Calculated properties

r2SCAN+rVV10 predicts that V_Te× (site 3 of 3) in ZrMoSeTe₃ (P3m1) (supercell size: 24 atoms) (remark: doubtful: the average over energy may be far from the value at the Fermi level itself, and can even change the other way) has a mean density of states in a window of roughly ±0.4 eV centred on EF of 0.253 states/eV per atom. DFT (PBEsol) gives the (101) surface of Ti3Mo2Zn (P4/mmm) (9.0 Å film) a WF of 3.46 eV. HSE03 predicts that Ta₅Nb₂Co₆(101̄1) (R3̄m) (12.6 Å thick film) has a calculated energy band gap of 0.00 eV. PBEsol+DMFT predicts that Nb_Pt in fcc Pt (Nb doping level: 6.25%) has a largest persistent d-electron local moment in the paramagnet of 0.000 Bohr magnetons and a largest instantaneous d-electron local moment of 1.694 Bohr magnetons.